DFT results

According to PBEsol, neutral yttrium on the lanthanum site in La₂YPt₂ (P4/mbm, #127) (30-atom cell, μ_i = μ_i(pure element)) has a formation enthalpy of -0.14 eV.
According to r2SCAN, the Sr₃Au₂Ge₂ (001) surface (C2/m, #12) (slab thickness = 14.5 Å) has an E_vac − E_F of 2.96 eV.
According to PBEsol, a neutral S vacancy in In2CuMnS4 (I-42m) (32-atom cell) has a N(E) within ~0.4 eV of E_F of 0.287 states/eV per atom, a spin polarization ratio near the Fermi energy of -45.34 %, a net magnetic moment of the simulation cell (spin only) of 17.57 Bohr magnetons and a largest single-site spin moment (m_max) of 3.977 Bohr magnetons.
At the PBEsol level, the CaPd₃Au₂ (0001) surface (R-3m, #166) (slab thickness = 21.0 Å) shows an E_surf of 1.15 J/m2.
At the r2SCAN level, Ca₄HfPtO₈ (P2/m, #10) shows a bulk modulus B_0 of 136 GPa.
At the HSE06 level, La substituting for W (12-fold site) in W (Pm-3n) (6.25% La) shows a N(E) within ~0.4 eV of E_F of 0.542 states/eV per atom.
According to HSE06, SrSnS₂F (P4/nmm, #129) has a N(E) within ~0.2 eV of E_F of 0.148 states/eV per atom.
According to HSE06, the Rb₃OI (11-20) surface (P6₃/mmc, #194) (slab thickness = 7.7 Å) has a computed direct gap E_g,dir of 1.932 eV.
At the r2SCAN+D3(BJ) level, iodine substituting for tellurium in 1T-HfTe₂ (P-3m1, #164) (1 of 18 replaced) shows a substitutional energy of -0.25 eV.
According to HSE06, the MgAs₂O₆ (11-20) surface (P-31m, #162) (slab thickness = 7.2 Å) has a mean nearest-neighbour (NN) spacing of 1.794 Å, a distance between the top and bottom atomic planes of the slab of 6.589 Å and a minimum distance between any two atoms of 1.670 Å.
At the HSE06 level, Ga₄NP₂As (P-4m2, #115) shows a computed maximum gap around the Fermi energy of 1.077 eV and a computed HOMO-LUMO gap of 1.077 eV.
At the PBEsol level, MgScZr (P4/nmm, #129) shows an average volume per atom of 22.6 Å3/atom.
At the r2SCAN level, the Hg₂SnSiAs₄ (100) surface (I-4, #82) (slab thickness = 15.0 Å) shows an E_surf of 0.57 J/m2.
According to MACE-MPA-0 (machine-learned potential), phosphorus substituting for tellurium in Pt₂Te (P6₃/mmc, #194) (1 of 8 replaced) has a substitutional energy of -0.31 eV.
At the MS-PBEl level, Fr₂MgS₂ (Ibam, #72) shows an electron effective mass of 0.27 m0.
At the HSE06 level, calcium substituting for magnesium (next to 8 Pt and 4 Zn) in ordered Mg₀.₇₅Zn₀.₂₅Pt (C2/m, #12) (1 of 12 replaced) shows a substitutional energy of 0.86 eV.
According to HSE06, indium substituting for silver in B2 LaAg (1 of 16 replaced) has a N(E) within ~0.4 eV of E_F of 0.791 states/eV per atom.
According to HSE06, the (11-20) surface of La2PdCuGe2 (P-6m2) (8.6 Å film) (remark: doubtful: it includes the strain energy of another functional's geometry) has an E_surf of 1.27 J/m2.
According to HSE06, arsenic substituting for silicon in A15 Nb₃Si (1 of 8 replaced) has a N(E) within ~0.4 eV of E_F of 0.833 states/eV per atom.
At the HISS level, a neutral Mo vacancy in Be12Mo (I4/mmm) (52-atom cell) shows a N(E) within ~0.4 eV of E_F of 0.128 states/eV per atom.
At the PBEsol level, the (101) surface of Pt2Ni3Al5 (P4/mmm) (11.6 Å film) shows an E_vac − E_F of 4.41 eV.
At the BEEF-vdW level, NaCl-type CdSe shows a N(E) within ~0.4 eV of E_F of 0.332 states/eV per atom.
According to PBEsol+SOC, strontium substituting for uranium in U₂PtC₂ (I4/mmm, #139) (1 of 10 replaced) (remark: doubtful) has a N(E) within ~0.4 eV of E_F of 1.751 states/eV per atom, a net magnetic moment of the simulation cell (spin only) of 6.252 Bohr magnetons, a largest single-site spin moment (m_max) of 0.819 Bohr magnetons and a maximum on-site orbital magnetic moment (absolute value) of 0.912 Bohr magnetons.
According to SevenNet-l3i5 (machine-learned potential), the BaMgAg (100) surface (P4/nmm, #129) (slab thickness = 11.7 Å) has an E_surf of 0.34 J/m2.